Simulation summary

- MnGeBr4 (C2/m): rVV10 (remark: doubtful) effective mass of electrons 1.88 mₑ
- TiSi4C5 (R3m), +2% [1-100] uniaxial strain: r2SCAN effective mass of electrons 0.50 mₑ
- Cs2CdSnTeSe3 (Cmc21): PBEsol (remark: doubtful) effective mass of electrons 0.51 mₑ
- PtF4 (I41md), +0.75% uniaxial strain along [110]: r2SCAN (remark: doubtful: the cell may not be fully relaxed) effective mass of electrons 4.86 mₑ
- α-cristobalite silica (P41212): HSE06 effective mass of electrons 0.54 mₑ [experimental value: SiO2 (amorphous): electron mass = 0.5 m_e (film, tunnelling effective mass, thermally grown thin oxide, Fowler-Nordheim tunnelling)]
- SnS2 (tin disulfide) (Fd-3m), at a pressure of 3 GPa: PBEsol+D3(BJ) effective mass of electrons 0.32 mₑ
- WMoSSe3 (P21/m): r2SCAN+D3(BJ) (remark: doubtful) effective mass of electrons 0.84 mₑ
- Mg2SeS (P-4m2), -2% [100] uniaxial strain: PBEsol+D3(BJ) effective mass of electrons 0.24 mₑ
- MgCdHg2Te4 (P3m1): r2SCAN effective mass of electrons 0.04 mₑ
- MnNiF6 (manganese nickel fluoride) (R-3): r2SCAN effective mass of electrons 4.18 mₑ
- Rb2Cd2SbBi (P4mm): MVS effective mass of electrons 0.20 mₑ
- Cs2KRbMg2Cd2Sb4 (Fmm2), -1.2% [100] uniaxial strain: r2SCAN effective mass of electrons 0.17 mₑ
- PbZn2O3 (lead zinc oxide) (Immm), at a pressure of 10 GPa: HSE06 effective mass of electrons 0.82 mₑ
- K2NiF4-type dicalcium silicate (I4/mmm), at a pressure of 4 GPa: GLLB-SC effective mass of electrons 0.68 mₑ
- SrCaPb2Se4 (strontium calcium lead selenide) (Imma): PBEsol (remark: doubtful) effective mass of electrons 0.25 mₑ
- AgC2N3 (silver dicyanamide) (Pnma), +1.5% (001) biaxial strain: r2SCAN effective mass of electrons 0.71 mₑ